First-principles data

compound  space group  method  Δn  refr. index
ordered Hf0.25Zr0.75O2  #2  r²SCAN, of the electrons alone, at long wavelengths  0.094  2.186
Sr2MgTeO6  #12  HSE06, of the electrons alone, at long wavelengths  0.008  1.829
Sc2Ge3O9  #193  r²SCAN, of the electrons alone, at long wavelengths  0.069  1.878
Ba6La2Ga4O15  #9  r²SCAN, of the electrons alone, at long wavelengths  0.010  1.986